Simulation summary

## reaction Ru(tmm)(CO)3* → Ru(CO)3* + tmm* on Ru(0001) precovered with 1.9 tmm per nm², 1.59 nm² cell, tmm: trimethylenemethane
rev-vdW-DF2 results
remark: this method missed its lab check on clean surfaces' barriers; DFT didn't follow the whole path; the clean surface's value is doubtful; it binds differently on the clean surface
ΔEa,app (covered − clean), with gas-phase reference states: 0.97 eV

## surface reaction MoO2Cl2(ads) + B(ads) → MoO2Cl(ads) + BCl(ads) on Mo(110) bearing 23.2 preadsorbed B per nm², 1.12 nm² cell
optB88-vdW//rev-vdW-DF2 results
remark: the same calculation in rev-vdW-DF2 missed its lab check on clean surfaces' barriers; the barrier may be far too high, as the path may not begin at the reactant's lowest pose; it binds differently on the clean surface
ΔEa,app (covered − clean), with gas-phase reference states: 3.66 eV